| Crystal | Space group | Method | Remark | Result |
|---|---|---|---|---|
| CdO₄Sc₂(130) surface | #63 | DFT-r2SCAN | on (130), C next to Cd, H to Cd and O | ΔE‡_diss from CH₄(g) (r²SCAN) 0.76 eV; r2SCAN E_act for CH₄_ads dissociation 0.92 eV; r2SCAN transition-state energy for CH₄ dissociation 0.76 eV |
| BeO₉Si₄ | #5 | DFT-HSE06 | - | formation enthalpy -2.90 eV per atom |
| CaAlGeN3 | Cc | G0W0 from r2SCAN | - | calculated fundamental band gap from G₀W₀ 5.04 eV |
| BiMgZr | #129 | r2SCAN+rVV10 | - | mass per unit volume 7.44 g/cm3; atomization energy per atom 3.90 eV per atom; DOS(E_F) 0.235 per eV per atom |
| BaCu₄O₄Sr(100) surface | #119 | DFT-r2SCAN | - | E_vac − E_VBM 3.50 eV |
| GeO₆₀W₁₉ | #1 | r2SCAN+U | the magnetic order is undecided | maximum atomic magnetic moment μ_max 0.74 μB; magnetisation μ_0M 0.02 T; energetic preference for ferromagnetism over the lowest-lying alternative ordering 0.0 meV per magnetic atom |
| Ag₂CdS₄Si | #82 | derived from HSE06, and from the study of doping limits (r2SCAN, against HSE06's band edges) | - | separation of the n-type and p-type Fermi-level pinning energies 1.15 eV |
| Mn₆ScSn₆ | #191 | DFT-r2SCAN | the magnetic order is undecided | total magnetic moment per atom 0.00 μB per atom |
| As₃B₄P | #121 | DFT-r2SCAN | - | formation enthalpy -0.19 eV per atom |
| ZnHfN2 | Pm | DFT-r2SCAN | - | mass per unit volume 9.02 g/cm3; energy above the lowest-energy combination of other phases 40 meV/atom; atomization energy per atom 5.49 eV per atom |
| C₂₇Ca₂₇HgSe₈ | #187 | B3LYP | - | formation enthalpy -0.70 eV per atom |
| hcp iron | #194 | DFT-r2SCAN | - | formation enthalpy 0.17 eV per atom |